{"compound": "CdSb2O6", "space_group": "P-31m", "method": "r²SCAN with independent particles and HSE06's gap, where absorption reaches 1 per μm", "remark": "by direct transitions alone, 0.34 eV above the indirect gap", "threshold energy hν for an absorption coefficient of 1 per micron [eV]": 3.88}